Calculated properties

With the study of adsorption in HSE06+D4 (starting from r2SCAN's structures), we obtain for the (100) surface of Pd3Sn2 (space group Ibam) an adsorption energy of CO by HSE06+D4 of -1.767 eV.
With the study of adsorption in HSE06+D4 (starting from r2SCAN+rVV10's structures), we obtain for the (10-14) face of RbErTe2 (space group R-3m, No. 166) an adsorption energy of CO by HSE06+D4 of -0.67 eV.
With the study of adsorption in HSE06+D4 (starting from r2SCAN's structures), we obtain for the (110) face of chalcopyrite AgGaTe2 an adsorption energy of CO by HSE06+D4 of -0.26 eV.
With the study of adsorption in HSE06+D4 (starting from r2SCAN+rVV10's structures), we obtain for the (10-10) face of Rb2PtC2 (space group P-3m1, No. 164) an adsorption energy of CO by HSE06+D4 of -0.71 eV.
Calculations on the (11-2) surface of CaInF5 (space group C2/c) with the study of adsorption in HSE06+D4 (starting from r2SCAN's structures) yield an adsorption energy of CO by HSE06+D4 of -0.459 eV.
Calculations on the (001) surface of Sr2Sn (space group Pnma) with the study of adsorption in HSE06+D4 (starting from r2SCAN's structures) yield an adsorption energy of CO by HSE06+D4 of -0.93 eV.
With the study of adsorption in HSE06+D4 (starting from r2SCAN+rVV10's structures), we obtain for the (101) face of AgCd2InSe4 (space group I-42m, No. 121) an adsorption energy of CO by HSE06+D4 of -0.34 eV.
With the study of adsorption in HSE06+D4 (starting from r2SCAN+rVV10's structures), we obtain for the (0001) face of GeSiTe3 (space group P-31m, No. 162) an adsorption energy of CO by HSE06+D4 of -0.14 eV.
Calculations on the (100) face of K4GeSe4 (space group P-43n, No. 218) with the study of adsorption in HSE06+D4 (starting from r2SCAN+rVV10's structures) yield an adsorption energy of CO by HSE06+D4 of -0.85 eV.
With the study of adsorption in HSE06+D4 (starting from r2SCAN+rVV10's structures), we obtain for the (20-3) surface of AsSe2 (space group C2) an adsorption energy of CO by HSE06+D4 of -0.23 eV.
With the study of adsorption in HSE06+D4 (starting from r2SCAN+rVV10's structures), we obtain for the (100) face of Ag2H3C6O4SCl (space group P21/c, No. 14) an adsorption energy of CO by HSE06+D4 of -0.17 eV.
With the study of adsorption in HSE06+D4 (starting from r2SCAN+rVV10's structures), we obtain for the (10-14) face of La2PbTe (space group R-3m, No. 166) (slab: large) an adsorption energy of CO by HSE06+D4 of -0.83 eV.
With the study of adsorption in HSE06+D4 (starting from r2SCAN+rVV10's structures), we obtain for the (01-2) face of NiV9O15 (space group P-1, No. 2) an adsorption energy of CO by HSE06+D4 of -0.91 eV.
Calculations on the (0001) face of Sn3Se4 (space group R-3m, No. 166) with the study of adsorption in HSE06+D4 (starting from r2SCAN+rVV10's structures) yield an adsorption energy of CO by HSE06+D4 of -0.11 eV.
With the study of adsorption in HSE06+D4 (starting from r2SCAN+rVV10's structures), we obtain for the (10-11) surface of BaMg2P2 (space group P-3m1) an adsorption energy of CO by HSE06+D4 of -0.42 eV.
Calculations on the (110) face of ZrTaN (space group P4/nmm, No. 129) with the study of adsorption in HSE06+D4 (starting from r2SCAN's structures) yield an adsorption energy of CO by HSE06+D4 of -3.319 eV.
Calculations on the (110) face of Ga2GeS (space group I-42d, No. 122) with the study of adsorption in HSE06+D4 (starting from r2SCAN's structures) yield an adsorption energy of CO by HSE06+D4 of -0.39 eV.
Calculations on the (010) surface of Y2Te5 (space group Cmcm) with the study of adsorption in HSE06+D4 (starting from r2SCAN+rVV10's structures) yield an adsorption energy of CO by HSE06+D4 of -0.12 eV.
Calculations on the (100) face of Ga4GeSb2Se (space group I-4, No. 82) (slab: large) with the study of adsorption in HSE06+D4 (starting from r2SCAN+rVV10's structures) yield an adsorption energy of CO by HSE06+D4 of -0.48 eV.
With the study of adsorption in HSE06+D4 (starting from r2SCAN+rVV10's structures), we obtain for the (001) surface of tetragonal BiOBr (space group P4/nmm) an adsorption energy of CO by HSE06+D4 of -0.17 eV.
Calculations on the (10-1) face of Sc3MoN4 (space group P2/c, No. 13) with the study of adsorption in HSE06+D4 (starting from r2SCAN's structures) yield an adsorption energy of CO by HSE06+D4 of -1.18 eV.
With the study of adsorption in HSE06+D4 (starting from r2SCAN+rVV10's structures), we obtain for the (0001) face of Sn2Te3 (space group R-3m, No. 166) an adsorption energy of CO by HSE06+D4 of -0.09 eV.
With the study of adsorption in HSE06+D4 (starting from r2SCAN's structures), we obtain for the (130) face of ThNi5Si3 (space group Cmcm, No. 63) an adsorption energy of CO by HSE06+D4 of -1.957 eV.
Calculations on the (100) face of A15 Mo3Ge with the study of adsorption in HSE06+D4 (starting from r2SCAN's structures) yield an adsorption energy of CO by HSE06+D4 of -2.11 eV.